Crystal, Symmetry, Method, Bulk modulus [GPa]
MoPd2, "Immm, #71", DFT (r2SCAN), 241
Sr2NbMoO6, "P21/c, #14", r2SCAN+U, 169
RhF3, "R-3c, #167", DFT (r2SCAN), 68
antiperovskite K3AuO, -, r2SCAN+rVV10, 24
MgFeRh14, P4/mmm, DFT (r2SCAN), 248
La2PdCuZn4, Amm2, DFT (r2SCAN), 76
NaRhSe2, "P-3m1, #164", DFT (r2SCAN), 62
YRh3, P63/mmc, DFT (r2SCAN), 181